DFT results

When Ru(PhEt) adsorbed on Ru(10-15) precovered with 13.3 O per nm² (1.35 nm² cell, PhEt: ethylbenzene) is calculated with rev-vdW-DF2 (remark: the search may have missed a lower arrangement of the layer), the net adsorbate charge (Bader partitioning of the electron density) is 1.17 e, the change in work function due to adsorption is -1.86 eV and the wavenumber of the stiffest harmonic adsorbate mode is 3133 1/cm.
We ran rev-vdW-DF2 on B_ad on Ir(100) and found that its net adsorbate charge (Bader partitioning of the electron density) is 0.20 e, its adsorption-induced work function shift Δφ for a surface area of 1.19 nm² per adsorbate is 0.03 eV and its wavenumber of the stiffest harmonic adsorbate mode is 550 1/cm.